DFT results

When FeV$_2$S$_4$ (iron vanadium sulfide) (space group P1) is calculated with r²SCAN, the average volume per atom is 17 Å³ per atom. When the Sr-Ca-Mg compound Sr$_3$Ca$_4$Mg (space group P4/mmm) is calculated with r²SCAN, the average volume per atom is 45 Å³ per atom. When RbLaCdSe$_3$ (rubidium lanthanum cadmium selenide) (space group Cmcm) is calculated with r2SCAN+rVV10, the average volume per atom is 32 Å³ per atom. When Sr6P2NS (space group P21/c) is calculated with r2SCAN+rVV10, the average volume per atom is 28 Å³ per atom. When the Nd-Pt-Sn compound NdPtSn (space group P$\bar{6}$2m) is calculated with r²SCAN, the average volume per atom is 23 Å³ per atom. We ran r²SCAN on NaLiFe$_2$P$_2$ (sodium lithium iron phosphide) (space group P4mm) and found that its average volume per atom is 16 Å³ per atom. When ordered Zn$_2$Ga$_{0.5}$Al$_{2.5}$ (space group C2/m) is calculated with r²SCAN, the average volume per atom is 16 Å³ per atom. We ran r²SCAN on TlCaRhF$_6$ (thallium calcium rhodium fluoride) (space group Imma) and found that its average volume per atom is 18 Å³ per atom.